Crystal & Space group & System & Functional & Remark & Pair interaction energy E_int (negative values indicate attraction) [eV] \\
\hline
Si6CN7 & Pm & middle pair & PBEsol+D3 & doubtful: it includes the strain energy of another functional's geometry & 0.007 \\
monoclinic Bi7Sb & C2/m, #12 & two solute atoms near each other & DFT-PBEsol & - & 0.009 \\
triclinic Sr6Si4Sb7Se & P1, #1 & two solute atoms near each other & DFT-PBEsol & doubtful: the reference from which the result counts may be unsound & 0.710 \\
triclinic Ge3Si12P & P1, #1 & two solute atoms near each other & GFN1-xTB (tight binding) & - & -0.055 \\